{"formula": "NbS8Ta2W", "sg": "Pmm2, #25", "case": "arsenic on the sulfur site (site 4 of 4), 1 of 32 replaced", "xc": "MS-PBEl", "remark": "doubtful: it includes the strain energy of another functional's geometry", "substitution energy [eV]": 2.12}
{"formula": "AsCuFr", "sg": "C2/m, #12", "case": "(010)-oriented surface, 8.3-Å-thick slab", "xc": "DFT-PBEsol", "electron affinity [eV]": 3.77}